Computed values

crystal, symmetry, system, functional, result
C4H6PtS6, P21/c, S 2p3/2 core level, HSE06, binding energy EB (E_VBM = 0) 162.63 eV
wurtzite-derived Zn2PN3, -, "P 2p core electrons, reference: CoP, in space group 62", r2SCAN, binding energy EB (E_VBM = 0) 131.38 eV; BE shift 1.88 eV; ΔBE (initial-state contribution) 0.16 eV; screening contribution to ΔEB 1.71 eV
Sr3Ga4O9, #2, "O 1s core electrons, reference: IrO2, in space group 136", r2SCAN, binding energy EB (E_VBM = 0) 528.23 eV; BE shift -1.77 eV; ΔBE (initial-state contribution) -3.73 eV; screening contribution to ΔEB 1.96 eV
B-V2O5, #15, O 1s core electrons, HSE06, binding energy EB (E_VBM = 0) 526.55 eV
SrAg2P4O12, #125, "Ag 3d core electrons, reference: silver, in space group 225", r2SCAN, binding energy EB (E_VBM = 0) 367.10 eV; BE shift -1.20 eV; ΔBE (initial-state contribution) -3.54 eV; screening contribution to ΔEB 2.34 eV
rocksalt MgO, -, O 1s core electrons, HSE06, binding energy EB (E_VBM = 0) 526.76 eV
cubic Gd2O3, -, O 1s core electrons, HSE06, binding energy EB (E_VBM = 0) 525.95 eV
Ba2BiCoO6, I4/mmm, Ba 3d5/2 core level, HSE06, binding energy EB (E_VBM = 0) 773.44 eV
tetragonal BaTiO3, -, "O 1s core electrons, reference: IrO2, in space group 136", r2SCAN, binding energy EB (E_VBM = 0) 527.77 eV; BE shift -2.23 eV; ΔBE (initial-state contribution) -3.31 eV; screening contribution to ΔEB 1.08 eV
zircon GdVO4, -, O 1s core electrons, HSE06, binding energy EB (E_VBM = 0) 526.33 eV
Lu2Si2O7, C2/m, Si 2p3/2 core level, HSE06, binding energy EB (E_VBM = 0) 98.41 eV
Zr3SiO8, I-42m, Si 2p3/2 core level, HSE06, binding energy EB (E_VBM = 0) 98.52 eV
SO3, P21/c, S 2p3/2 core level, HSE06, binding energy EB (E_VBM = 0) 165.35 eV
Sr3P6O6N8, #147, N 1s core electrons, HSE06, binding energy EB (E_VBM = 0) 395.41 eV
monoclinic ZnSiO3 pyroxene, -, O 1s core electrons, HSE06, binding energy EB (E_VBM = 0) 527.47 eV
Bi2TeO6, #64, Te 3d5/2 core electrons, HSE06, binding energy EB (E_VBM = 0) 571.34 eV
2H-CuAlO2, P63/mmc, "Al 2p core level, reference: aluminium, in space group 225", r2SCAN, binding energy EB (E_VBM = 0) 73.63 eV; BE shift 0.93 eV; ΔBE (initial-state contribution) -1.07 eV; screening contribution to ΔEB 2.00 eV
ordered inverse spinel Zn2TiO4, -, "O 1s core electrons, reference: IrO2, in space group 136", r2SCAN, binding energy EB (E_VBM = 0) 528.33 eV; BE shift -1.67 eV; ΔBE (initial-state contribution) -2.95 eV; screening contribution to ΔEB 1.28 eV
Zn(H2PO2)2, #51, P 2p3/2 core electrons, HSE06, binding energy EB (E_VBM = 0) 129.79 eV
BiTaO4, #52, Bi 4f7/2 core electrons, HSE06, binding energy EB (E_VBM = 0) 155.24 eV
Sc2SeS2, Immm, S 2p3/2 core level, HSE06, binding energy EB (E_VBM = 0) 159.98 eV
delafossite AgAlO2, R-3m, Ag 3d5/2 core level, HSE06, binding energy EB (E_VBM = 0) 365.05 eV
ZnC4N6, #62, N 1s core electrons, HSE06, binding energy EB (E_VBM = 0) 396.31 eV
Sr3AlAs3, #64, Al 2p3/2 core electrons, HSE06, binding energy EB (E_VBM = 0) 72.77 eV